Within PBE, the (100) surface of In2AlP2Sb [Imm2] (10.5 Å film) is found to have an ionization energy of 4.91 eV.
A (11-20)-oriented surface of Sn2GeSi [R3m] (8.4 Å film, hydrogen-capped) was studied in PBE+D3(BJ), where its ionization energy equals 4.48 eV.
Within PBEsol, a (11-20)-oriented surface of Ga2InSb3 [P3m1] (8.8 Å film) is found to have an ionization energy of 4.59 eV.
A (010)-oriented surface of wolframite InTaO4 [P2/c] (17.4 Å film) was studied in PW91, where its ionization energy equals 7.00 eV.
Within PBE0@PBE, a (100)-oriented surface of MgZnF4 [Cmmm] (10.1 Å film) is found to have an ionization energy of 11.08 eV.
A 2D form of Sn3GeSSe7 [Pm] (1 layer) was studied in PBE+D3(BJ) (remark: doubtful), where its ionization energy equals 5.89 eV.
A (010)-oriented surface of Al6P2As3Sb [Cm] (18.2 Å film) was studied in r2SCAN, where its ionization energy equals 5.35 eV.
Within optB88-vdW, a 2D form of GeSb2Se4 [R3m] (1 layer) (remark: doubtful) is found to have an ionization energy of 5.14 eV.
Within HSE06@PBE, a sheet of orthorhombic SiP2 [Pbam] (2 layers) is found to have an ionization energy of 5.92 eV.
A (100)-oriented surface of HfO2 [P42/nmc] (3.6 Å film) was studied in r2SCAN, where its ionization energy equals 6.43 eV.
A (100)-oriented surface of Zn3O2S [Imm2] (6.9 Å film) was studied in HSE06@PBE, where its ionization energy equals 7.31 eV.
Within PBE0@PBE, a (10-10) slab of CdTe (about 12 Å thick) is found to have an ionization energy of 6.14 eV.
Within HSEsol, a (11-20)-oriented surface of Al2PAs [P3m1] (11.9 Å film) is found to have an ionization energy of 5.98 eV.
Within PBE, a (001)-oriented surface of beta-TaNO (10.3 Å film) is found to have an ionization energy of 6.92 eV.
The (11-20) surface of LiBC [P63/mmc] (5.5 Å film) was studied in LDA, where its ionization energy equals 4.45 eV.
Within PBE, a (11-20)-oriented surface of In2PSb [P3m1] (6.7 Å film) is found to have an ionization energy of 5.02 eV.